Calculated properties

Task: estimate the ωB97M(2) with measured sublimation enthalpies result for the reaction Rh(CH2CHCH2)(CO)2(g) + 21/4 O2(g) → Rh(s) + 5 CO2(g) + 5/2 H2O(g) (remark: the same calculation in ωB97M-V missed its lab check).
Answer: reaction enthalpy at 298 K -23.99 eV

Q: What does LAK on r2SCAN geometries give for an O atom (bonded to 1 In, 1 Ga and 1 Zn; 2.73 Å from the defect) at an O vacancy with one H 2.9 Å away (charge -1; as H on metal; the missing O was bonded to 2 In, 1 Ga and 1 Zn; the metals nearest to the vacant site are Ga at 1.6 Å, In at 1.9 Å, Zn at 2.3 Å, In at 2.3 Å and Zn at 3.0 Å) in a-InGaZnO (In:Ga:Zn = 2:1:1) (remark: such values missed their lab check; a learned potential made the glass; it may ionize in a larger cell; metals trap two of the electrons, and in HSE06 such forms are almost never as stable as charge +1)?
A: The quadrupole coupling C_Q of ¹⁷O is 4.81 MHz.

Task: estimate the r2SCAN + one-dimensional multiphonon theory with HSE06 coupling result for Rh on Ga's site in zinc-blende GaP (space group F-43m) (net spin 1 μB at charge +1 and 0 μB at charge 0) (remark: the spin is unsure; a lower electronic state was found; the carrier changes its orbital on the way; from an extrapolated curve; such values missed their lab check badly, and real capture can be far faster).
Answer: direct multiphonon capture cross-section at 300 K (hole capture at charge 0) 3.3e-15 cm²

Task: estimate the rev-vdW-DF2 result for the band of the bend of OH bonded to Ga and In (mixed with the bend of NH bonded to C and Si; the lower in wavenumber of 2 such; one mode per cell) at the reacting site before the step O-H* + O-SiH2(NHtBu)* → (O)2SiH2* + tBuNH2 (earlier: SiH2(NHtBu)2 binds at O-H and loses NHtBu as tBuNH2) on OH-terminated amorphous InGaZnO4 (6.9 OH nm⁻²) (1.2 nm² cell) (remark: not checked against measurements; one small patch, and a learned potential made the glass).
Answer: infrared intensity (per cell, field normal to the surface) 31 km/mol

Q: What does hybrid DFT (HSE06) give for Ti on Hf's site next to interstitial H in HfZrO4 (space group Pc) (polar orthorhombic phase, Hf and Zr in alternate (001) planes, charge -2, spin 1/2, about C1 symmetry, nucleus: Hf with 1 H at 1.98 Å and 7 O at 2.06 to 2.49 Å, 3.61 Å from the atom with the most spin) (remark: hardly checked against measurements for such a metal; the isotropic part lacks core polarization)?
A: The principal ¹⁷⁷Hf hyperfine value (smallest in size) is 0.19 MHz, the principal ¹⁷⁷Hf hyperfine value (middle in size) is 0.33 MHz and the principal ¹⁷⁷Hf hyperfine value (largest in size) is 0.52 MHz.

Q: What does hybrid DFT (HSE06) give for a scandium-for-silicon substitution (Sc_Si) in orthorhombic silicon carbodiimide nitride (space group Aea2) (remark: a further charge may be stable; not checked against measurements)?
A: The lowest stable charge is -1 e.

Q: What does optB88-vdW//rev-vdW-DF2 give for the reaction TiCpCl3* → Ti(cyclo[CCHCHCHCH])Cl3* + H* on Al-terminated Al3Ti(110) precovered with 17.1 Al per nm² (1.4 nm² cell) (remark: the same calculation in rev-vdW-DF2 missed its lab check on clean surfaces' barriers; the surface itself rearranges; the barrier may be too low, as DFT didn't follow the whole path; DFT didn't follow the whole path)?
A: The energy of the transition state relative to the gas-phase reactant is -0.10 eV and the energy of the transition state less that on the clean surface, both relative to the gas is -0.17 eV.

Task: estimate the rev-vdW-DF2 result for the band of the bend of OH bonded to Hf (one mode per cell) at the reacting site before the step O-H* + MoO2Cl2 → O-MoO2Cl* + HCl on amorphous HfO2 with 6.7 OH per nm² (1.2 nm² cell) (remark: not checked against measurements; one small patch, and a learned potential made the glass).
Answer: infrared intensity (per cell, field normal to the surface) 9.8 km/mol

Task: estimate the hybrid DFT (HSE06) result for the chlorine–carbon complex (Cl_O–C_O) in baddeleyite (zirconium dioxide) (charge 0, spin 1/2, on the O site with 4 Zr at a mean 2.21 Å and the O site with 3 Zr at a mean 2.09 Å, about C1 symmetry, nucleus: Cl with 3 Zr at 2.43 to 2.58 Å, 1 C at 2.49 Å and 3 O at 2.67 to 2.78 Å, part of the defect, 2.49 Å from the atom with the most spin) (remark: this charge is never the stable one; the isotropic part lacks core polarization; in a test radical the isotropic part was over 25% off the all-electron value).
Answer: isotropic ³⁵Cl hyperfine coupling a 67.8 MHz and axial ³⁵Cl hyperfine coupling b (A∥ = a + 2b) 15.3 MHz

Q: What does G0W0@ωB97X-D3(BJ)//ωB97X-D3(BJ) give for gaseous Ni(OH)(hfac) (name: (hexafluoroacetylacetonato)(hydroxo)nickel) (remark: not checked against measurements)?
A: The binding energy of occupied level 7 (counted from the highest, with levels of like energy grouped) is 11.5 eV, the binding energy of occupied level 8 (counted from the highest, with levels of like energy grouped) is 11.5 eV, the binding energy of occupied level 9 (counted from the highest, with levels of like energy grouped) is 11.9 eV, the binding energy of occupied level 10 (counted from the highest, with levels of like energy grouped) is 12.3 eV, the binding energy of occupied level 11 (counted from the highest, with levels of like energy grouped) is 12.4 eV and the binding energy of occupied level 12 (counted from the highest, with levels of like energy grouped) is 12.9 eV.

Task: estimate the DFT-PBEsol result for carbon diffusion along the CSL heterointerface of Ir(111) and N-terminated TaN(0001) in the WC structure (matched at 16:13 surface cells, rotated by 13.9°, TaN strained by 2.7% and 2.7%) (remark: the same calculation in r2SCAN missed its lab check; an idealized interface).
Answer: segregation energy from its most stable site in bulk Ir (negative if bound) -1.66 eV

Q: What does PBEsol (partly with r2SCAN force constants) + T-matrix and Boltzmann transport give for Cr on Al's site in zinc-blende AlP (space group F-43m) (charge +1, 2 unpaired electrons, no free-carrier scattering, 1e20 defects/cm³) (remark: the same calculation in r2SCAN missed its lab check on dopants that give free carriers; the defect's scattering is probably a little low; leaves out scattering by the defect's spin or reorientation)?
A: The reduction of the lattice thermal conductivity at 300 K is 32 % and the added thermal resistivity at 300 K is 5.6 m K/kW.